Formula & Symmetry & System & Method & Remark & Result \\
\hline
Si(110), with one H on each top Si atom & - & etch step (*Si)(*SiH)SiH2 + H(g) → (*Si)SiH3 + *SiH• (H• breaking the Si-Si chain bond; once the site has reacted with 1 H2), 1.25 nm² cell & r2SCAN+rVV10 & its k-points omit Γ, so the gap may be too wide & theoretical band gap of the thin slab with adsorbed products, including surface states 1.22 eV \\
GaSb & F4̄3m & O interstitial at the Ga-core 30° Shockley partial dislocation, Burgers vector 1/6⟨112⟩, line along ⟨110⟩, glide plane (111), core structure: glide set, with its core atoms paired along the line, one defect per 17.3 Å of line & r2SCAN & this method missed its lab check in Si & binding energy to the dislocation in charge state 0 (positive = attractive) 1.06 eV \\
HfZrO4 & Pc & Ta on Hf's site next to interstitial O, polar orthorhombic phase, Hf and Zr in alternate (001) planes, charge -1, atom: Hf with 8 O at 2.05 to 2.36 Å, 4.2 Å from the defect & r2SCAN & - & QTAIM atomic charge of Hf in the ground state 2.67 e; Bader charge difference Δq of Hf (defective minus pristine crystal) 0.01 e \\
single N adatom on unpassivated W-terminated WC(0001) & - & - & rev-vdW-DF2 & the same calculation in r2SCAN+rVV10 missed its lab check on barriers & hopping diffusion barrier E_hop along the lowest-barrier direction 1.052 eV \\
otherwise uncovered (110) surface of AlAs & - & reaction PHC(CH3)3* → PH* + H* + CH2C(CH3)2(g) (β-hydride elimination; the group's β H atom goes to a surface As atom that is bonded to its site) at two bonded surface atoms (Al-PHC(CH3)3 and As-H), 1.36 nm² supercell & rev-vdW-DF2//r2SCAN+rVV10 & not checked against measurements & energy change of reaction, final state = separated products 2.69 eV; reaction energy to the adsorbed products, before desorption 2.43 eV; energy required to desorb the gaseous product 0.25 eV \\
bare monoclinic HfO2(001) & - & Cl atom (in Cl4Ta; bonded to Ta, and to Hf of the surface; one of 2 alike) of reacted TaCl5 (split into Cl4Ta (on Hf and O) and Cl (on Hf)), coverage 0.95 per nm² & r2SCAN ΔSCF on r2SCAN+rVV10 geometries & its lab check passed, but had no case like this; the surface is metastable, as it has a lower form; other products may be lower & Cl 2p3/2 binding energy (referenced to the vacuum level of the adsorbate-free surface, calibrated to one measured line) 204.64 eV \\
aqueous conversion of [V(C6H4O2)(H2O)4]⁺ (octahedral, triplet, ligand bound by 2 phenolic O) to [V(C6H5O2)(OH)(H2O)3]⁺ (octahedral, triplet, ligand bound by 1 phenolic O and 1 phenolic OH, protonated at coordinated phenolic O) & - & balanced by liquid water; ligand, in any protonation state: catecholate & r2SCAN-D4/SMD//B3LYP-D4 with no outer waters & not checked against measurements & standard Gibbs energy change (ΔG°, 25 °C) 18.8 kJ mol⁻¹ \\
RuF₅ + GeH₄ → RuHF₄ + GeH₃F ligand-exchange transition state in the gas phase & - & 2S+1 = 4 & ωB97X-D3(BJ) & - & bond-forming Ge···F distance 2.14 Å; Mayer bond order (MBO) of the Ge–F bond being formed 0.28 \\
gas-phase conversion of MoBr₄ to Mo(NH₂NH)Br₃ via protonolysis by N₂H₄ with release of HBr & - & - & r2SCAN-D4//ωB97X-D3(BJ) & the same calculation in ωB97M-V missed its lab check on activation energies; the saddle lies below the separated products & activation enthalpy ΔH‡ at 298 K for the triplet pathway from isolated reactants -14.4 kJ mol⁻¹ \\
the first transition state in the aqueous cleavage of the Si-O bond of SiF3-OSi(OH)3 (a cluster model of SiO2) by acid hydrolysis with H3O⁺ & - & 4 further explicit waters, etchant at 1 mol/L, associative path; at this point: Si-O forms & B3LYP-D4/C-PCM & - & Si–O distance to the leaving group 1.597 Å; imaginary frequency magnitude 144 cm-1; d(Si–O) of the forming bond 2.159 Å; angle between the forming bond and the leaving-group bond 84 deg \\
reaction Ni(tmeda)Cl* + Al(CH3)3Cl* → Ni(tmeda)(CH3)Cl* + Al(CH3)2Cl* on Al/Ni-terminated NiAl(110) & - & tmeda: tetramethylethylenediamine & harmonic transition-state theory on rev-vdW-DF2 & this method missed its lab check on barriers; a lower minimum lies just before the saddle; only an estimate, as no saddle converged; further bonds break past the saddle & log10 of the site-normalized forward rate constant in s⁻¹ at unit coverages, 200 °C 3.1; log10 of the site-normalized forward rate constant in s⁻¹ at unit coverages, 300 °C 4.7; log10 of the site-normalized forward rate constant in s⁻¹ at unit coverages, 400 °C 5.9 \\
RuAl & Pm3̄m & atomic H_ads on the (110) face, (5 4 1̄) vicinal without reconstruction, 10.9 Å wide terraces separated by steps running along [11̄1], step-bound H with bonds to 1 edge Ru and 1 terrace Ru, H–H spacing 10.3 Å along the step & PBEsol & - & vertical distance above the unrelaxed step edge 0.99 Å; in-plane offset Δx from the unrelaxed step edge in the step-down direction -1.01 Å; d_min(H-Ru) 1.80 Å \\
surface reaction SiHCl₂_ads → SiCl₂_ads + H_ads on NiSi(010) terminated by both Ni and Si atoms (axis convention b < a < c) & - & - & optB88-vdW//rev-vdW-DF2 & not checked against measurements & ΔEr (each adsorbed species calculated separately) -0.61 eV \\
Cu2Al3 & P-3m1 & Cl at a vacancy of Cu near Cu on Al's site, replacing one 2d Al atom & PBEsol + defect scattering theory & not checked against measurements & isotropic average of the dilute-limit defect resistivity per at.% 29.1 μΩ cm per at.% \\
4H-SiC & P63mc & P on Si's site next to vanadium (V, which isn't a vacancy) on Si's site, 4H polytype, charge 0, spin 1, on the quasi-cubic site of Si and the quasi-cubic site of Si, about C1 symmetry, nucleus: V with 4 C at 2.01 to 2.06 Å, part of the defect and with the most spin & r2SCAN on HSE06 geometries & - & atomic spin population (Voronoi partitioning) 1.809 electrons \\
gas-phase ligand-exchange reaction WO(CH₃)Cl₃ + Al(CH₃)₃ → WO(CH₃)₂Cl₂ + Al(CH₃)₂Cl & - & - & ωB97M-V//ωB97X-D3(BJ) & not checked against measurements & ΔHr(T = 298 K) -64.0 kJ mol⁻¹; free enthalpy of reaction ΔrG at 100 °C and 1 bar -64.8 kJ mol⁻¹; free enthalpy of reaction ΔrG at 200 °C and 1 bar -65.2 kJ mol⁻¹; free enthalpy of reaction ΔrG at 300 °C and 1 bar -65.7 kJ mol⁻¹; free enthalpy of reaction ΔrG at 400 °C and 1 bar -66.1 kJ mol⁻¹ \\
AlN(101̄0) with one NH₂ adsorbed at each top-layer Al site and one H at each top-layer N site & - & W atom (bonded to 6 F, and to N of the surface) of intact adsorbed WF6, adsorbed at an areal density of 1.08/nm² & r2SCAN+rVV10 & at best metastable, as a reacted form is lower; a bond of the surface opens & d_min(W–F) 1.87 Å; largest bond length d(W–F) 2.02 Å; adsorbate–surface W–N bond length 1.95 Å; height above the topmost non-hydrogen atom of the adsorbate-free surface 1.7 Å \\
single Cl-for-O substitution in an amorphous oxide with cation composition In:Ga:Zn = 5:1:3 & - & mean of the values at the individual sites & HSE06 & a learned potential made the glass; not checked against measurements; the sites that gave a value needn't be typical & incorporation energy of ½Cl₂ into the O vacancy (initial charge +2, final charge +1, Fermi energy at the CBM, negative if exothermic) -1.04 eV \\
clean (101) face of TiO₂ in the anatase structure & - & intact adsorbed SiH2I2, adsorbed at an areal density of 0.86/nm² & r2SCAN on r2SCAN+rVV10 geometries & at best metastable, as a reacted form is lower & ΔE_vac relative to the adsorbate-free surface -0.60 eV \\
gaseous As(OMe) & - & name: methoxoarsenic & binary-encounter-Bethe (BEB) theory on G0W0 levels//ωB97X-D3(BJ) & not checked against measurements & ⟨σ_ion v⟩ for Maxwellian electrons at kT_e = 2 eV 4.3e-16 m³/s; ⟨σ_ion v⟩ for Maxwellian electrons at kT_e = 3 eV 2.7e-15 m³/s; ⟨σ_ion v⟩ for Maxwellian electrons at kT_e = 5 eV 1.5e-14 m³/s; ⟨σ_ion v⟩ for Maxwellian electrons at kT_e = 10 eV 6.7e-14 m³/s \\
(101) surface of α-cristobalite SiO₂ with 4.9 Q³ silanols/nm² & - & band of the symmetric C-H stretch of CH3 bonded to Al (2 modes per cell) at the reacting site after the step O-SiMe3* + AlMe3 → O-AlMe2* + SiMe4 (earlier: SiMe3(NMe2) binds at O-H and loses NMe2 as HNMe2), 1.6 nm² surface cell & PBEsol & the product may have lower forms & ⟨d⟩ of the stretching bonds 1.107 Å \\
bare hexagonal La2O3(0001) & - & ordered monolayer of the phosphonic acid C18H39O3P (R-PO(OH)2 → RPO3H* + H*, R = octadecyl, H* on a surface anion), 4.99 molecules per nm², 2 per cell & rev-vdW-DF2 & not checked against measurements; protons moved, so the layer isn't quite the equation's product; includes a rearrangement of the surface & per-molecule reaction energy ΔEr (from the uncoated surface and gaseous reactant, ΔEr < 0 favorable) -3.58 eV; reaction energy per unit area relative to the uncoated surface and gas-phase molecules (negative = favorable) -17.9 eV/nm² \\
zincblende InP & F4̄3m & substitutional Sb on the In site (SbIn), ground-state structure at each charge state q & DD-r2SCAN & - & ΔV_rel (q = +2, EF = EV) 5.9 Å^3; relaxation volume of the defect with charge +2, electron chemical potential at the CBM 34.0 Å^3; slope of defect formation energy vs. (001) biaxial tensile strain, charge state +2, Fermi level at VBM -24 meV/%; strain sensitivity of the charged-state formation energy at the VBM, q = +2, uniaxial tensile stress along [110], signed per unit tensile strain -12 meV/% \\
antipolar orthorhombic (Pbca) ZrO2 with Sn on 6.25% of the cation sites & - & clamped to the polar phase's (001) plane at +2% biaxial strain, in its own lowest orientation, one quasi-random Zr30Sn2O64 cell & HSE06 on r2SCAN+rVV10 geometries & not checked against measurements & shift of the highest occupied level from its position in the polar Pca2_1 film, using anion alignment -0.11 eV; E_CBM − E_CBM(polar Pca21 film), aligned at the anions -0.25 eV \\